Simulation summary

Q: What does r2SCAN give for Si_Al (8-fold site) in HfNi4Al3 in R-3m, #166 (1 out of 12)?
A: The substitution energy is 0.52 eV.

Task: estimate the MACE-MPA-0 (machine-learned potential) result for B substituting for N in Ba3FeN3 in P63/m (1 in 12).
Answer: substitution energy 2.97 eV

Q: What does r2SCAN+SOC give for Sb substituting for Ti in TiS in P63/mmc (1 in 18)?
A: The substitution energy is 5.50 eV.

Q: What does SevenNet-l3i5 (machine-learned potential) give for S_O in double perovskite barium ytterbium niobate (1 out of 18)?
A: The substitution energy is 2.15 eV.